We ran r²SCAN, with independent particles on cubic Nd3MgO (Pm-3m) and found that its film's extinction coefficient k at 193 nm is 1.50, its film's refractive index n at 193 nm is 1.01 and its thickness for an optical density of 3 at 193 nm is 75 nm.